With MACE-MPA-0 (machine-learned potential), we obtain for the point defect Te_{S} (site 5 of 6) in Zn2MgS3 (space group P3m1) (1/24 substitution) a substitution energy of 1.82 eV.
Calculations on S substituting for N in Al6C3N2 (space group R-3m) (1 in 6) with PBE (remark: doubtful) yield a substitution energy of 1.57 eV.
With revTPSS, we obtain for the point defect Nb_{V} in VTi2ZrC4 (space group Pmmm) (1/4 substitution) (remark: doubtful: it includes the strain energy of another functional's geometry) a substitution energy of -0.55 eV.
With AM05, we obtain for Sc substituting for Sr (site 2 of 2) in Sr3Ca2O5 (space group C2/m) (1 in 9) (remark: doubtful: it includes the strain energy of another functional's geometry) a substitution energy of -0.02 eV.
Calculations on the point defect Hf_{W} in WNbCN (space group Pmm2) (biaxially strained by -4.5% in the ordered crystal's own (010) plane, 1 out of 8) with SevenNet-0 (machine-learned potential) yield a substitution energy of -2.12 eV.
Calculations on the point defect Zn_{Al} in AlV2C MAX phase (space group P6_3/mmc) (1/8 substitution) with PBE yield a substitution energy of 0.56 eV.
Calculations on the point defect Pb_{Al} in ordered Ga0.75Al0.25P0.5As0.5 (space group P1) (1/4 substitution) with LDA (remark: doubtful: it includes the strain energy of another functional's geometry) yield a substitution energy of 2.47 eV.
Calculations on Ge substituting for Ga (site 1 of 5) in Ga5AlP5As (space group Pm) (1 in 10) with LDA (remark: doubtful) yield a substitution energy of 1.44 eV.
With SevenNet-0 (machine-learned potential), we obtain for the point defect P_{C} in Hf2CN (space group R-3m) (1/7 substitution) a substitution energy of 0.78 eV.
Calculations on the point defect Fe_{Ta} in MoTaSe4 (space group P-6m2) (1/4 substitution) with LDA (remark: doubtful: it includes the strain energy of another functional's geometry) yield a substitution energy of 1.14 eV.
Calculations on the point defect I_{Te} (site 5 of 5) in CuSb2GaTe5 (space group P3m1) (1/20 substitution) with PBE+D3(BJ) yield a substitution energy of -0.42 eV.
With LDA, we obtain for the point defect Zn_{Ag} (next to 1 Br and 3 Cl) in ordered AgCl0.5Br0.5 (space group P3m1) (1/18 substitution) (remark: doubtful: it includes the strain energy of another functional's geometry) a substitution energy of -0.11 eV.